Computed values

At the rev-vdW-DF2 level, the reaction chd* → cyclo[CH2CHCHCHCHCH]* + H* on Ru(0001) precovered with 1.3 hfac per nm² (1.59 nm² cell, chd: 1,3-cyclohexadiene, hfac: hexafluoroacetylacetonate) shows a TS C···H distance (bond cleavage) of 1.39 Å, an imaginary frequency of the transition state (magnitude, rigid slab) of 572 cm-1 and a net atomic Bader charges summed over the adsorbate in the transition state of -0.19 e.